Calculated properties

With rev-vdW-DF2, we obtain for ZnAgPdBa (#160) (remark: doubtful: it includes the strain energy of another functional's geometry) an energy of formation of -0.40 eV per atom.

Calculations on CaY2Cu (P4/mmm) with HSE06 (remark: doubtful: it includes the strain energy of another functional's geometry) yield an energy of formation of -0.07 eV per atom.

With SCAN+rVV10, we obtain for Ba4Ge2O (#11) (remark: doubtful: it includes the strain energy of another functional's geometry) an energy of formation of -1.20 eV per atom.

Calculations on Au3O4 (#14) with r²SCAN+rVV10 yield an energy of formation of -0.11 eV per atom.